Crystal  Space group  System  Method  Result
TaP4(001) slab  C2/c  8.3 Å film  PBE  density of states within about 0.2 eV of the Fermi level 0.444 states/eV per atom
Zn2CdMgS4  P3m1  V_Cd^0, 32-atom cell, from the pure elements  PET-OMat-S+D3(BJ) (machine-learned potential)  formation energy 3.6 eV